Computed values

Hf2N2O (space group No. 139) was studied in DFT-r2SCAN, where its mass density equals 7.767 g cm⁻³, its mean NN distance equals 2.016 Å, its cell parameter a equals 3.980 Å and its average Hf-site bond length (5 nearest neighbors) equals 2.094 Å. Within DFT-PBEsol, BaPt3Ga4 (space group No. 123) is found to have a mass density of 10.69 g cm⁻³, a mean NN distance of 2.648 Å, a cell parameter a of 4.331 Å, a lattice parameter c of 8.289 Å and an average Ba-site bond length (16 nearest neighbors) of 3.433 Å. MgSm3Y2 (space group No. 123) was studied in DFT-PBEsol, where its mass density equals 5.762 g cm⁻³, its mean NN distance equals 3.483 Å, its cell parameter a equals 3.552 Å, its lattice parameter c equals 14.91 Å and its average Sm-site bond length (12 nearest neighbors) equals 3.541 Å. Within DFT-r2SCAN, CaCd5P4 (space group P-3m1) is found to have a mass density of 5.493 g cm⁻³, a mean NN distance of 2.687 Å, a cell parameter a of 4.262 Å, a lattice parameter c of 13.95 Å and a Cd-site bond distance averaged over the first neighbor shell of 2.736 Å. Within DFT-r2SCAN, V4SnB2Se (space group No. 187) is found to have a mass density of 6.645 g cm⁻³, a mean NN distance of 2.260 Å, a cell parameter a of 3.185 Å, a lattice parameter c of 12.04 Å and an average B-site bond length (6 nearest neighbors) of 2.126 Å. Sr5Ga (space group No. 123) was studied in DFT-r2SCAN, where its mass density equals 3.029 g cm⁻³, its mean NN distance equals 3.738 Å, its cell parameter a equals 4.078 Å, its lattice parameter c equals 16.74 Å and its Sr-site bond distance averaged over the first neighbor shell equals 4.126 Å. Within DFT-r2SCAN, TaTi2N3 (space group R32) is found to have a mass density of 8.761 g cm⁻³, a mean NN distance of 2.165 Å, a cell parameter a of 5.037 Å, a lattice parameter c of 8.249 Å and an average Ti-site bond length (6 nearest neighbors) of 2.172 Å. SrPbCd2O2S2 (space group No. 156) was studied in r²SCAN+rVV10, where its mass density equals 5.990 g cm⁻³, its mean NN distance equals 2.309 Å, its cell parameter a equals 3.982 Å, its lattice parameter c equals 12.43 Å and its Cd-site bond distance averaged over the first neighbor shell equals 2.129 Å. Within DFT-r2SCAN, rock-salt ScS (space group Fm-3m) (+2.4% uniaxial strain along [110]) is found to have a mass density of 3.586 g cm⁻³, a mean NN distance of 2.601 Å, a shortest S–neighbor distance in the first coordination shell of 2.601 Å, a largest S–ligand distance in the first coordination shell of 2.619 Å and a mean ε_trans of -0.702 %. When unstrained ScS (Fm-3m) is measured, the density is 3.66 g/cm³ (x-ray). InGa3Sb2As2 (space group Pmm2) was studied in DFT-r2SCAN, where its mass density equals 5.484 g cm⁻³, its mean NN distance equals 2.550 Å, its cell parameter a equals 4.233 Å, its b-axis length equals 8.518 Å, its lattice parameter c equals 6.023 Å and its As–neighbour distance averaged over the 4 closest atoms equals 2.545 Å. GaAlAs2 (space group P21/m) was studied in DFT-r2SCAN, where its mass density equals 4.380 g cm⁻³, its mean NN distance equals 2.464 Å, its cell parameter a equals 6.952 Å, its b-axis length equals 4.020 Å, its lattice parameter c equals 7.077 Å and its conventional unit cell angle β equals 109.1 deg. Within DFT-r2SCAN, Pd3Pt3Ag2 (space group No. 10) is found to have a mass density of 15.00 g cm⁻³, a mean NN distance of 2.768 Å, a cell parameter a of 4.806 Å, a b-axis length of 2.779 Å, a lattice parameter c of 9.414 Å and a conventional unit cell angle β of 99.49 deg. Within DFT-HSE06, InGa3Al2P6 (space group Cm) is found to have a mass density of 3.668 g cm⁻³, a mean NN distance of 2.376 Å, a cell parameter a of 20.37 Å, a b-axis length of 3.915 Å, a lattice parameter c of 6.785 Å and a conventional unit cell angle β of 109.4 deg. PtCdAg2 (space group No. 187) was studied in DFT-r2SCAN, where its mass density equals 12.62 g cm⁻³, its mean NN distance equals 2.865 Å, its cell parameter a equals 2.878 Å, its lattice parameter c equals 9.598 Å and its average Cd-site bond length (12 nearest neighbors) equals 2.927 Å. Bi2PS (space group No. 166) was studied in DFT-PBEsol, where its mass density equals 8.233 g cm⁻³, its mean NN distance equals 2.884 Å, its cell parameter a equals 3.918 Å, its lattice parameter c equals 21.89 Å and its average P-site bond length (6 nearest neighbors) equals 2.862 Å. Y2Au2SO3 (space group No. 6) was studied in DFT-PBEsol, where its mass density equals 7.749 g cm⁻³, its mean NN distance equals 2.115 Å, its cell parameter a equals 6.243 Å, its b-axis length equals 3.706 Å, its lattice parameter c equals 6.675 Å and its conventional unit cell angle β equals 115.3 deg. Within DFT-HSE06, Ca3Mg2Cu2As4 (space group No. 164) is found to have a mass density of 4.182 g cm⁻³, a mean NN distance of 2.681 Å, a cell parameter a of 4.260 Å, a lattice parameter c of 15.05 Å and a Ca-site bond distance averaged over the first neighbor shell of 3.126 Å. KSnAlF6 (space group No. 1) was studied in DFT-PBEsol, where its mass density equals 3.753 g cm⁻³, its mean NN distance equals 1.955 Å, its b-axis length equals 5.465 Å, its lattice parameter c equals 5.511 Å and its average K-site bond length (9 nearest neighbors) equals 2.843 Å. W3VN4 (space group No. 6) was studied in DFT-r2SCAN, where its mass density equals 11.89 g cm⁻³, its mean NN distance equals 1.952 Å, its cell parameter a equals 5.386 Å, its b-axis length equals 3.022 Å, its lattice parameter c equals 5.666 Å and its conventional unit cell angle β equals 94.46 deg. TaNb3S8 (space group No. 12) was studied in r²SCAN+D3(BJ), where its mass density equals 5.131 g cm⁻³, its mean NN distance equals 2.465 Å, its cell parameter a equals 11.68 Å, its b-axis length equals 6.740 Å, its lattice parameter c equals 8.293 Å and its conventional unit cell angle β equals 134.7 deg. Within DFT-r2SCAN, Fe6AlGaSi4 (space group No. 139) is found to have a mass density of 7.122 g cm⁻³, a mean NN distance of 2.362 Å, a cell parameter a of 3.895 Å, a lattice parameter c of 16.72 Å, an Al–neighbour distance averaged over the 14 closest atoms of 2.595 Å and a Ga–neighbour distance averaged over the 14 closest atoms of 2.597 Å. Within DFT-r2SCAN, Li3Ag (space group No. 65) is found to have a mass density of 3.169 g cm⁻³, a mean NN distance of 2.839 Å, a cell parameter a of 5.844 Å, a b-axis length of 7.631 Å, a lattice parameter c of 3.024 Å and an average Li-site bond length (12 nearest neighbors) of 2.884 Å. Cs3K2LiSb2 (space group R-3m) was studied in DFT-r2SCAN, where its mass density equals 3.596 g cm⁻³, its mean NN distance equals 3.329 Å, its cell parameter a equals 6.278 Å, its lattice parameter c equals 29.52 Å and its average Li-site bond length (2 nearest neighbors) equals 2.638 Å. Within DFT-r2SCAN, Al4NP2As (space group P-4m2) is found to have a mass density of 3.003 g cm⁻³, a mean NN distance of 2.232 Å, a cell parameter a of 3.733 Å, a lattice parameter c of 10.27 Å and an average As-site bond length (4 nearest neighbors) of 2.400 Å.